DFT results

compound  space group  case  theory  result
monoclinic TaNbC  P2/m, #10  neutral carbon vacancy (next to 4 Nb and 2 Ta), supercell of 24 atoms  DFT-LDA  density of states within about 0.4 eV of the Fermi level 0.550 states/eV per atom
cubic Ta (elemental tantalum)  Im$\bar{3}$m, #229  -  DFT (PBE)  density of states within about 0.4 eV of the Fermi level 1.320 states/eV per atom
Si4Ge3Sn  P3m1  -  GFN1-xTB (tight binding)  density of states within about 0.4 eV of the Fermi level 0.098 states/eV per atom
CoNi3Si8  Pm-3m  neutral Ni vacancy, 24-atom cell  DFT (PBE)  density of states within about 0.4 eV of the Fermi level 0.275 states/eV per atom
trigonal TaWSSe$_{3}$  P3m1, #156  neutral tantalum vacancy, supercell of 24 atoms  optB88-vdW  density of states within about 0.4 eV of the Fermi level 0.245 states/eV per atom
Rb4FeSbCl12  P4/mmm  neutral Cl vacancy (site 2 of 4), 36-atom cell  DFT (PBEsol)  density of states within about 0.4 eV of the Fermi level 0.215 states/eV per atom; spin polarisation near the Fermi level 43.44 %; net spin moment of the cell 9.033 μB; largest spin moment on one atom 3.811 μB
SiGe2C  P-4m2  In substituting for Si, 1 in 8  GFN1-xTB (tight binding)  density of states within about 0.4 eV of the Fermi level 0.224 states/eV per atom
hexagonal SbTaS$_{2}$Se$_{2}$  P$\bar{6}$m2, #187  iodine replacing sulfur, x_I = 12.5%  DFT-LDA  density of states within about 0.4 eV of the Fermi level 0.553 states/eV per atom